r2SCAN, for one domain at 0 K predicts that Zr3GeO8 (space group I-42m, No. 121) has a size of the longitudinal piezoelectric coefficient d along c of 0.0 pC/N.
a symmetry test for piezoelectricity predicts that SrIBr (space group Pnma) has a size of the longitudinal piezoelectric coefficient d along c of 0.0 pC/N, a largest coupling of a longitudinal thickness vibration of 0.0 %, a largest longitudinal piezoelectric strain coefficient of 0.0 pC/N, a largest longitudinal piezoelectric stress coefficient of 0.00 C/m², a largest transverse coefficient e31,f of a clamped film of 0.00 C/m² and a largest longitudinal piezoelectric voltage coefficient of 0 mV m/N.
r2SCAN, for one domain at 0 K gives AgLiBr2 (space group Pmn2_1, No. 31) a size of the longitudinal piezoelectric coefficient d along c of 34.8 pC/N.
LDA, for one domain at 0 K gives AlKSiS4 (space group I-4, No. 82) a size of the longitudinal piezoelectric coefficient d along c of 0.0 pC/N.